Calculated properties

With r2SCAN+rVV10, we obtain for MoSnSe5 (P1, No. 1) an enthalpy of formation of -0.45 eV/atom.

Calculations on NbScO3 (P-1, No. 2) with r2SCAN yield an enthalpy of formation of -3.18 eV/atom.

With r2SCAN+rVV10, we obtain for WZr2O7 (C2, No. 5) an enthalpy of formation of -3.15 eV/atom.

With r2SCAN, we obtain for Fe2MgSr (Cmcm, No. 63) an enthalpy of formation of 0.19 eV/atom.

With r2SCAN, we obtain for NbF (C2/m, No. 12) an enthalpy of formation of -2.02 eV/atom.

Calculations on Mn2YGeC (Cmcm, No. 63) with r2SCAN yield an enthalpy of formation of -0.45 eV/atom.

With r2SCAN, we obtain for ordered Sc0.5Ga0.5N (R-3m, No. 166) an enthalpy of formation of -1.14 eV/atom.

Calculations on NbMnC (P4/nmm) with PBEsol yield an enthalpy of formation of -0.35 eV/atom.

Calculations on CrMnF7 (C222_1, No. 20) with r2SCAN+U+rVV10 yield an enthalpy of formation of -2.71 eV/atom.

With optB86b-vdW, we obtain for AuTlSe2 (P4/mbm, No. 127) an enthalpy of formation of -0.19 eV/atom.

Calculations on Mo2WN (Pmma, No. 51) with r2SCAN yield an enthalpy of formation of -0.21 eV/atom.

With r2SCAN, we obtain for Mn3AlAs3 (Cm) an enthalpy of formation of -0.41 eV/atom.

With r2SCAN+U, we obtain for V2NiO5 (Cmcm, No. 63) an enthalpy of formation of -2.13 eV/atom.

Calculations on ordered ScGa0.5Al0.5 (Fm-3m, No. 225) with r2SCAN yield an enthalpy of formation of -0.53 eV/atom.

Calculations on CaGeP (P21/m) with r2SCAN yield an enthalpy of formation of -0.77 eV/atom.

Calculations on RuNaKO4 (Pna2_1, No. 33) with r2SCAN yield an enthalpy of formation of -1.48 eV/atom.

With r2SCAN+U, we obtain for Ir2NiO5 (Cm, No. 8) an enthalpy of formation of -1.05 eV/atom.

With r2SCAN, we obtain for NbCoSr3N4 (P-1, No. 2) an enthalpy of formation of -0.92 eV/atom.

Calculations on CrAlCoBSe6 (P1, No. 1) with r2SCAN+rVV10 yield an enthalpy of formation of -0.53 eV/atom.

With r2SCAN, we obtain for NiTiP (Pnma, No. 62) an enthalpy of formation of -1.13 eV/atom.

Calculations on Hf7Si (Fmmm, No. 69) with r2SCAN yield an enthalpy of formation of -0.25 eV/atom.

With r2SCAN+rVV10, we obtain for TaSc2FeS6 (Imma, No. 74) an enthalpy of formation of -1.52 eV/atom.

With r2SCAN+rVV10, we obtain for TaBF8 (P2_1, No. 4) an enthalpy of formation of -3.30 eV/atom.

With r2SCAN, we obtain for Ti4Ta2C5 (C2/m) an enthalpy of formation of -0.96 eV/atom.